DFT results

With PBEsol (partly with r2SCAN force constants) + T-matrix and Boltzmann transport, we obtain for Sn replacing P (Sn<sub>P</sub>) in GaP (charge -1, no free-carrier scattering, 1e20 defects/cm³) (remark: the same calculation in r2SCAN missed its lab check on dopants that give free carriers) a lattice thermal conductivity at 300 K with defect scattering from the mass difference only of 44.2 W/mK.

With r2SCAN + T-matrix and Boltzmann transport, we obtain for a N interstitial defect (N<sub>i</sub>) in Si (charge +1, no free-carrier scattering, 1e20 defects/cm³) (remark: this method missed its lab check on dopants that give free carriers; rough, as an atom is too loosely held to be harmonic) a κ<sub>ph</sub> at 300 K for a 20 nm phonon-boundary scattering length of 13.5 W/mK, a κ<sub>ph</sub> at 300 K for a 100 nm phonon-boundary scattering length of 25.8 W/mK and a κ<sub>ph</sub> at 300 K for a 1000 nm phonon-boundary scattering length of 38.3 W/mK.

With HSE06 (partly with r2SCAN force constants) + T-matrix and Boltzmann transport, we obtain for P replacing O (P<sub>O</sub>) in GaInZnO<sub>4</sub> [R3m] (ordered model, (3 Ga + 1 Zn)-coordinated O site, charge -1, no free-carrier scattering, 1e20 defects/cm³, averaged over directions) (remark: the same calculation in r2SCAN missed its lab check on dopants that give free carriers; the real, disordered material conducts heat much less well) a lattice thermal conductivity at 300 K with defect scattering from the mass difference only of 25.3 W/mK.

With r2SCAN + T-matrix and Boltzmann transport, we obtain for Sc replacing C (Sc<sub>C</sub>) in 4H-SiC (4H polytype, hexagonal (h) C site, charge +1, Sc relaxed off the site, like an interstitial beside a vacancy, no free-carrier scattering, 1e20 defects/cm³, averaged over directions) (remark: this method missed its lab check on dopants that give free carriers) a lattice thermal conductivity at 300 K with defect scattering from the mass difference only of 276 W/mK.

Calculations on Al replacing Hf (Al<sub>Hf</sub>) in m-HfO<sub>2</sub> (charge -1, no free-carrier scattering, 1e20 defects/cm³, axes a < b < c) with HSE06 (partly with r2SCAN force constants) + T-matrix and Boltzmann transport (remark: the same calculation in r2SCAN missed its lab check on dopants that give free carriers; the defect's scattering is probably a little low; the host's anharmonic force constants fit less well than usual) yield a κ<sub>ph</sub> (∥ a, 300 K) of 11.4 W/mK, a κ<sub>L</sub> along b at 300 K of 12.0 W/mK and a lattice contribution to the thermal conductivity normal to both the a and b axes at 300 K of 9.83 W/mK.

With r2SCAN + T-matrix and Boltzmann transport, we obtain for P replacing B (P<sub>B</sub>) in zinc blende BN (charge +2, no free-carrier scattering, 1e20 defects/cm³) (remark: this method missed its lab check on dopants that give free carriers) a lattice thermal conductivity at 300 K with defect scattering from the mass difference only of 488 W/mK.

With r2SCAN + T-matrix and Boltzmann transport, we obtain for Ga on Al's site in alpha-Al2O3 [R-3c] (charge -2, Ga relaxed off the site, no free-carrier scattering, 1e20 defects/cm³, averaged over directions) (remark: this method missed its lab check on dopants that give free carriers; the defect's scattering is probably a little low; may not be converged in the phonon mesh) a κ<sub>ph</sub> at 300 K for a 20 nm phonon-boundary scattering length of 10.1 W/mK, a κ<sub>ph</sub> at 300 K for a 100 nm phonon-boundary scattering length of 15.2 W/mK and a κ<sub>ph</sub> at 300 K for a 1000 nm phonon-boundary scattering length of 21.8 W/mK.

With PBEsol (partly with r2SCAN force constants) + T-matrix and Boltzmann transport, we obtain for a Cu interstitial defect (Cu<sub>i</sub>) in GaN (charge +1, no free-carrier scattering, averaged over directions) (remark: the same calculation in r2SCAN missed its lab check on dopants that give free carriers; the defect's scattering is probably a little low) a lattice thermal conductivity at 300 K for a defect concentration of 1 × 10¹⁷ cm⁻³ of 224 W/mK, a k<sub>L</sub> (300 K, defect conc. 1e18 cm⁻³) of 219 W/mK, a lattice thermal conductivity κ<sub>l</sub> (300 K, 1e19 defects/cm³) of 187 W/mK, a lattice contribution to the thermal conductivity at 300 K with 1 × 10²⁰ defects per cm³ of 104 W/mK and a lattice thermal conductivity κ<sub>L</sub> (300 K, 1e21 defects/cm³) of 40.7 W/mK.

With HSE06 (partly with r2SCAN force constants) + T-matrix and Boltzmann transport, we obtain for B replacing N (B<sub>N</sub>) in beta-Si<sub>3</sub>N<sub>4</sub> (2c (on the threefold axis) N site, neutral, B relaxed off the site, 1e20 defects/cm³, averaged over directions) (remark: the same calculation in r2SCAN missed its lab check; this method makes the pure crystal's conductivity far too high) a lattice thermal conductivity at 300 K with defect scattering from the mass difference only of 201 W/mK and a phonon thermal conductivity at 300 K with defect-induced force-constant changes but no mass difference of 132 W/mK.

With HSE06 (partly with r2SCAN force constants) + T-matrix and Boltzmann transport, we obtain for H replacing O (H<sub>O</sub>) in monoclinic ZrO<sub>2</sub> (threefold O site, charge +1, no free-carrier scattering, 1e20 defects/cm³, averaged over directions) (remark: the same calculation in r2SCAN missed its lab check on dopants that give free carriers; the defect's scattering is probably a little low; the host's anharmonic force constants fit less well than usual) a phonon thermal conductivity at 300 K with defect-induced force-constant changes but no mass difference of 10.5 W/mK.

Calculations on Pd replacing Si (Pd<sub>Si</sub>) in zinc blende GeSi (ordered model, neutral) with r2SCAN + T-matrix and Boltzmann transport (remark: this method missed its lab check; may not be converged in the phonon mesh; rough, as its electronic state depends on the k-points; the real, disordered material conducts heat much less well; rough, as an atom is too loosely held to be harmonic) yield a lattice thermal conductivity at 300 K for a defect concentration of 1 × 10¹⁷ cm⁻³ of 122 W/mK, a k<sub>L</sub> (300 K, defect conc. 1e18 cm⁻³) of 105 W/mK, a lattice thermal conductivity κ<sub>l</sub> (300 K, 1e19 defects/cm³) of 61.2 W/mK, a lattice contribution to the thermal conductivity at 300 K with 1 × 10²⁰ defects per cm³ of 18.3 W/mK and a lattice thermal conductivity κ<sub>L</sub> (300 K, 1e21 defects/cm³) of 3.29 W/mK.

Calculations on F replacing O (F<sub>O</sub>) in beta-Ga<sub>2</sub>O<sub>3</sub> (threefold (two octahedral Ga neighbors) O site, charge +1, no free-carrier scattering, 1e20 defects/cm³, averaged over directions) with HSE06 (partly with r2SCAN force constants) + T-matrix and Boltzmann transport (remark: the same calculation in r2SCAN missed its lab check on dopants that give free carriers; the defect's scattering is probably a little low) yield a κ<sub>ph</sub> at 300 K for a 20 nm phonon-boundary scattering length of 5.32 W/mK, a κ<sub>ph</sub> at 300 K for a 100 nm phonon-boundary scattering length of 8.46 W/mK and a κ<sub>ph</sub> at 300 K for a 1000 nm phonon-boundary scattering length of 12.7 W/mK.

Calculations on Na replacing Al (Na<sub>Al</sub>) in B3 AlP (charge -2, no free-carrier scattering, 1e20 defects/cm³) with HSE06 (partly with r2SCAN force constants) + T-matrix and Boltzmann transport (remark: the same calculation in r2SCAN missed its lab check on dopants that give free carriers; the defect's scattering is probably a little low) yield a κ<sub>ph</sub> at 300 K for a 20 nm phonon-boundary scattering length of 10.0 W/mK, a κ<sub>ph</sub> at 300 K for a 100 nm phonon-boundary scattering length of 18.9 W/mK and a κ<sub>ph</sub> at 300 K for a 1000 nm phonon-boundary scattering length of 30.5 W/mK.

With PBEsol (partly with r2SCAN force constants) + T-matrix and Boltzmann transport, we obtain for Al on Ge's site in diamond-cubic Ge [Fd-3m] (charge -1, no free-carrier scattering, 1e20 defects/cm³) (remark: the same calculation in r2SCAN missed its lab check on dopants that give free carriers; the host's gap nearly or wholly closes in this functional) a κ<sub>ph</sub> at 300 K for a 20 nm phonon-boundary scattering length of 6.69 W/mK, a κ<sub>ph</sub> at 300 K for a 100 nm phonon-boundary scattering length of 13.6 W/mK and a κ<sub>ph</sub> at 300 K for a 1000 nm phonon-boundary scattering length of 24.6 W/mK.

With r2SCAN + T-matrix and Boltzmann transport, we obtain for a Mg interstitial defect (Mg<sub>i</sub>) in zinc blende BP [F-43m] (charge +2, no free-carrier scattering) (remark: this method missed its lab check on dopants that give free carriers) a lattice thermal conductivity at 300 K for a defect concentration of 1 × 10¹⁷ cm⁻³ of 472 W/mK, a k<sub>L</sub> (300 K, defect conc. 1e18 cm⁻³) of 465 W/mK, a lattice thermal conductivity κ<sub>l</sub> (300 K, 1e19 defects/cm³) of 410 W/mK, a lattice contribution to the thermal conductivity at 300 K with 1 × 10²⁰ defects per cm³ of 241 W/mK and a lattice thermal conductivity κ<sub>L</sub> (300 K, 1e21 defects/cm³) of 95.0 W/mK.

Calculations on Ca replacing Ga (Ca<sub>Ga</sub>) in GaAs (charge -1, no free-carrier scattering) with PBEsol (partly with r2SCAN force constants) + T-matrix and Boltzmann transport (remark: the same calculation in r2SCAN missed its lab check on dopants that give free carriers; the defect's scattering is probably a little low; from a small supercell, whose images affect the defect strongly) yield a lattice thermal conductivity at 300 K for a defect concentration of 1 × 10¹⁷ cm⁻³ of 35.8 W/mK, a k<sub>L</sub> (300 K, defect conc. 1e18 cm⁻³) of 34.5 W/mK, a lattice thermal conductivity κ<sub>l</sub> (300 K, 1e19 defects/cm³) of 28.7 W/mK, a lattice contribution to the thermal conductivity at 300 K with 1 × 10²⁰ defects per cm³ of 17.0 W/mK and a lattice thermal conductivity κ<sub>L</sub> (300 K, 1e21 defects/cm³) of 7.04 W/mK.

Calculations on Sb replacing Al (Sb<sub>Al</sub>) in AlN (charge +2, no free-carrier scattering, 1e20 defects/cm³, averaged over directions) with PBEsol (partly with r2SCAN force constants) + T-matrix and Boltzmann transport (remark: the same calculation in r2SCAN missed its lab check on dopants that give free carriers; the defect's scattering is probably a little low) yield a phonon thermal conductivity at 300 K with defect-induced force-constant changes but no mass difference of 234 W/mK.

Calculations on Sb replacing Ge (Sb<sub>Ge</sub>) in rutile GeO<sub>2</sub> [P4<sub>2</sub>/mnm] (charge +1, no free-carrier scattering, 1e20 defects/cm³, averaged over directions) with r2SCAN + T-matrix and Boltzmann transport (remark: this method missed its lab check on dopants that give free carriers; the defect's scattering is probably a little low) yield a κ<sub>ph</sub> at 300 K for a 20 nm phonon-boundary scattering length of 14.4 W/mK, a κ<sub>ph</sub> at 300 K for a 100 nm phonon-boundary scattering length of 25.7 W/mK and a κ<sub>ph</sub> at 300 K for a 1000 nm phonon-boundary scattering length of 39.3 W/mK.

With HSE06 (partly with r2SCAN force constants) + T-matrix and Boltzmann transport, we obtain for Ni replacing Zn (Ni<sub>Zn</sub>) in ZnO (charge +1, 3 unpaired electrons, no free-carrier scattering, averaged over directions) (remark: the same calculation in r2SCAN missed its lab check on dopants that give free carriers; the defect's scattering is probably a little low; leaves out scattering by the defect's spin or reorientation) a lattice thermal conductivity at 300 K for a defect concentration of 1 × 10¹⁷ cm⁻³ of 54.1 W/mK, a k<sub>L</sub> (300 K, defect conc. 1e18 cm⁻³) of 54.1 W/mK, a lattice thermal conductivity κ<sub>l</sub> (300 K, 1e19 defects/cm³) of 53.6 W/mK, a lattice contribution to the thermal conductivity at 300 K with 1 × 10²⁰ defects per cm³ of 49.7 W/mK and a lattice thermal conductivity κ<sub>L</sub> (300 K, 1e21 defects/cm³) of 33.0 W/mK.

With HSE06 (partly with r2SCAN force constants) + T-matrix and Boltzmann transport, we obtain for P replacing Sn (P<sub>Sn</sub>) in cassiterite (SnO<sub>2</sub>) (charge +1, no free-carrier scattering, 1e20 defects/cm³, averaged over directions) (remark: the same calculation in r2SCAN missed its lab check on dopants that give free carriers) a lattice thermal conductivity at 300 K with defect scattering from the mass difference only of 41.6 W/mK.

With HSE06 (partly with r2SCAN force constants) + T-matrix and Boltzmann transport, we obtain for Zn replacing Ga (Zn<sub>Ga</sub>) in GaSb (charge -1, no free-carrier scattering) (remark: the same calculation in r2SCAN missed its lab check on dopants that give free carriers; the defect's scattering is probably a little low) a lattice thermal conductivity at 300 K for a defect concentration of 1 × 10¹⁷ cm⁻³ of 40.8 W/mK, a k<sub>L</sub> (300 K, defect conc. 1e18 cm⁻³) of 40.7 W/mK, a lattice thermal conductivity κ<sub>l</sub> (300 K, 1e19 defects/cm³) of 40.2 W/mK, a lattice contribution to the thermal conductivity at 300 K with 1 × 10²⁰ defects per cm³ of 36.0 W/mK and a lattice thermal conductivity κ<sub>L</sub> (300 K, 1e21 defects/cm³) of 22.5 W/mK.

Calculations on a N interstitial defect (N<sub>i</sub>) in C [Fd-3m] (charge -1, no free-carrier scattering, 1e20 defects/cm³) with HSE06 (partly with r2SCAN force constants) + T-matrix and Boltzmann transport (remark: the same calculation in r2SCAN missed its lab check on dopants that give free carriers; from a small supercell, whose images affect the defect strongly) yield a κ<sub>ph</sub> at 300 K for a 20 nm phonon-boundary scattering length of 66.2 W/mK, a κ<sub>ph</sub> at 300 K for a 100 nm phonon-boundary scattering length of 192 W/mK and a κ<sub>ph</sub> at 300 K for a 1000 nm phonon-boundary scattering length of 443 W/mK.

Calculations on a Mg interstitial defect (Mg<sub>i</sub>) in c-BAs (charge +2, no free-carrier scattering, 1e20 defects/cm³) with PBEsol (partly with r2SCAN force constants) + T-matrix and Boltzmann transport (remark: the same calculation in r2SCAN missed its lab check on dopants that give free carriers; from a small supercell, whose images affect the defect strongly) yield a κ<sub>ph</sub> at 300 K for a 20 nm phonon-boundary scattering length of 16.9 W/mK, a κ<sub>ph</sub> at 300 K for a 100 nm phonon-boundary scattering length of 42.4 W/mK and a κ<sub>ph</sub> at 300 K for a 1000 nm phonon-boundary scattering length of 90.7 W/mK.

Calculations on Si replacing P (Si<sub>P</sub>) in InP (charge -1, no free-carrier scattering, 1e20 defects/cm³) with PBEsol (partly with r2SCAN force constants) + T-matrix and Boltzmann transport (remark: the same calculation in r2SCAN missed its lab check on dopants that give free carriers; the defect's scattering is probably a little low; the change in the bonds probably reaches beyond the atoms calculated) yield a phonon thermal conductivity at 300 K with defect-induced force-constant changes but no mass difference of 38.3 W/mK.